Simulation summary

* alpha-Al2O3 in R-3c, C on O's site next to C on O's site, charge +1, spin 1/2, about C1 symmetry: r²SCAN on HSE06 geometries spin population summed over all Al atoms 0.24 electrons, spin population summed over all C atoms 0.62 electrons, spin population summed over all O atoms 0.14 electrons